Formula; System; Functional; Remark; Result
Σ7(321)[-111] symmetric tilt GB of CsCl-type NiAl with Ni replacing Al; boundary loaded with 3.26 solute atoms per nm²; LAK + Landauer transport; "the same calculation in r2SCAN missed its lab check on pure metals' clean boundaries; may not be converged"; "added area-specific resistance vs. the undoped boundary 0.051 fΩ m²; RA product 0.842 fΩ m²; mean electron reflection probability 46.7 %; conductance per area from the Landauer formula 0.5553 ×10¹⁵ S/m²"
aluminum impurity at a Σ13 (431)/[-111] symmetric tilt grain boundary in face-centered cubic copper; substituted for Cu, areal solute concentration 3.07 atoms/nm²; LAK + Landauer transport; "the same calculation in r2SCAN missed its lab check on pure metals' clean boundaries; may not be converged"; "added area-specific resistance vs. the undoped boundary 0.053 fΩ m²; RA product 0.199 fΩ m²; mean electron reflection probability 18.7 %; conductance per area from the Landauer formula 0.9387 ×10¹⁵ S/m²"
Ti at the Σ7 (321)[-111] symmetric tilt grain boundary in bcc Mo; substituting for Mo, 1.08 solute atoms per nm²; LAK + Landauer transport; "the same calculation in r2SCAN missed its lab check on pure metals' clean boundaries; the solute hardly binds there; the solute's site lies off the boundary plane; may not be converged"; "added area-specific resistance vs. the undoped boundary 0.057 fΩ m²; RA product 0.859 fΩ m²; mean electron reflection probability 49.6 %; conductance per area from the Landauer formula 0.5777 ×10¹⁵ S/m²"
C at the Σ75 (3 -4 0)/(2 -11 10) 52.2° asymmetric GB in CsCl-type RuAl; lowest-energy configuration from the search, coverage 4.5 nm⁻²; PBEsol + Landauer transport; "the same calculation in r2SCAN missed its lab check on pure metals' clean boundaries; the solute changed the boundary's structure; a lower structure may exist"; "added area-specific resistance vs. the undoped boundary 0.56 fΩ m²; RA product 1.83 fΩ m²; R̄ (incident from (3 -4 0) grain) 71.4 %; R̄ (incident from (2 -11 10) grain) 71.5 %; conductance per area from the Landauer formula 0.3894 ×10¹⁵ S/m²"
Cu solute at the hcp Ru (21-31) twin boundary; substituted for Ru, areal solute concentration 1.07 atoms/nm²; LAK + Landauer transport; "the same calculation in r2SCAN missed its lab check on pure metals' clean boundaries; may not be converged"; "added area-specific resistance vs. the undoped boundary 0.037 fΩ m²; RA product 0.816 fΩ m²; mean electron reflection probability 55.4 %; conductance per area from the Landauer formula 0.6786 ×10¹⁵ S/m²"
N at the Σ7(321)[-111] symmetric tilt GB in fcc Rh; interstitial occupancy, solute areal density of 1.23×10¹⁴ cm⁻²; PBEsol + Landauer transport; "the same calculation in r2SCAN missed its lab check on pure metals' clean boundaries; may not be converged"; "added area-specific resistance vs. the undoped boundary -0.005 fΩ m²; RA product 0.501 fΩ m²; mean electron reflection probability 53.5 %; conductance per area from the Landauer formula 1.067 ×10¹⁵ S/m²"
Sc at the Σ11 (113)[1-10] symmetric tilt grain boundary in fcc Ir; substituting for Ir, 1.17 solute atoms per nm²; LAK + Landauer transport; "the same calculation in r2SCAN missed its lab check on pure metals' clean boundaries; may not be converged"; "added area-specific resistance vs. the undoped boundary 0.097 fΩ m²; RA product 0.396 fΩ m²; mean electron reflection probability 44.2 %; conductance per area from the Landauer formula 1.117 ×10¹⁵ S/m²"
substitutional Al on Cu sites at the θ-CuAl2 (101)[010] symmetric tilt boundary; boundary loaded with 1.08 solute atoms per nm²; PBEsol + Landauer transport; "the same calculation in r2SCAN missed its lab check on pure metals' clean boundaries; a lower structure of the clean boundary exists; the solute hardly binds there; the solute's site lies off the boundary plane; may not be converged"; "added area-specific resistance vs. the undoped boundary 0.030 fΩ m²; RA product 0.667 fΩ m²; mean electron reflection probability 40.3 %; conductance per area from the Landauer formula 0.6038 ×10¹⁵ S/m²"
O interstitial at a (101) twin boundary in C54-phase TiSi2; 1.24 solute atoms per nm², axes named a < b < c; LAK + Landauer transport; "the same calculation in r2SCAN missed its lab check on pure metals' clean boundaries; may not be converged"; "added area-specific resistance vs. the undoped boundary 0.106 fΩ m²; RA product 1.07 fΩ m²; mean electron reflection probability 40.9 %; conductance per area from the Landauer formula 0.3821 ×10¹⁵ S/m²"
Cl at the asymmetric 104° grain boundary (2 -3 5)/(-1 0 -1) in MnP-type NiSi; lowest-energy configuration from the search, coverage 3.16 nm⁻²; PBEsol + Landauer transport; "the same calculation in r2SCAN missed its lab check on pure metals' clean boundaries; the solute changed the boundary's structure; a lower structure may exist; may not be converged"; "added area-specific resistance vs. the undoped boundary 0.38 fΩ m²; RA product 2.23 fΩ m²; R̄ (incident from (2 -3 5) grain) 55.8 %; R̄ (incident from (-1 0 -1) grain) 59.2 %; conductance per area from the Landauer formula 0.2579 ×10¹⁵ S/m²"
Sc substituting for Al at the Σ3 (112)[1-10] symmetric tilt grain boundary in L12 Al3Sc; boundary loaded with 0.61 solute atoms per nm²; r2SCAN + Landauer transport; "this method missed its lab check on pure metals' clean boundaries; may not be converged"; "added area-specific resistance vs. the undoped boundary 0.010 fΩ m²; RA product 1.79 fΩ m²; mean electron reflection probability 50.2 %; conductance per area from the Landauer formula 0.2802 ×10¹⁵ S/m²"
W on the Si site at the Σ11 (113)[1-10] symmetric tilt grain boundary of fluorite-structured CoSi2; boundary loaded with 1.07 solute atoms per nm²; r2SCAN + Landauer transport; "this method missed its lab check on pure metals' clean boundaries; may not be converged"; "added area-specific resistance vs. the undoped boundary 0.74 fΩ m²; RA product 2.72 fΩ m²; mean electron reflection probability 68.6 %; conductance per area from the Landauer formula 0.2519 ×10¹⁵ S/m²"